Calculated properties

monolayer ZrSSe stacked on monolayer PtSSe; HSE06 with r2SCAN's spin-orbit shift; calculated band gap of PtSSe: 2.11 eV; calculated band gap of ZrSSe: 1.38 eV
PdS2 on MoTeS; HSE06 with r2SCAN's spin-orbit shift; calculated band gap of MoTeS: 1.49 eV; calculated band gap of PdS$_2$: 2.21 eV